{"compound": "BCl(PH3)⁺ formation from gas-phase BCl2(PH3) (e⁻ + BCl2(PH3) → BCl(PH3)⁺ + Cl + 2e⁻)", "method": "ωB97M-V//ωB97X-D3(BJ)", "remark": "not checked against measurements", "thermochemical threshold energy at 0 K [eV]": 11.31}
{"compound": "gas-phase dissociative attachment (e + BH2(NH3) → H + BH(NH3)⁻, anion made up of weakly associated fragments)", "method": "ωB97M-V//ωB97X-D3(BJ)", "remark": "not checked against measurements", "thermochemical threshold energy at 0 K [eV]": 4.32}
{"compound": "gas-phase dissociative ionization e⁻ + Zr(NMe2)(OH)3 → Zr(NMe2)(OH)2 + OH⁺ + 2 e⁻", "method": "B2GP-PLYP-D3(BJ)//ωB97X-D3(BJ)", "remark": "not checked against measurements", "thermochemical threshold energy at 0 K [eV]": 18.28}
{"compound": "gas-phase dissociative electron attachment e⁻ + PCl2(OtBu) → PCl(OtBu)⁻ + Cl", "method": "B2GP-PLYP-D3(BJ)//ωB97X-D3(BJ)", "remark": "not checked against measurements", "thermochemical threshold energy at 0 K [eV]": 2.40}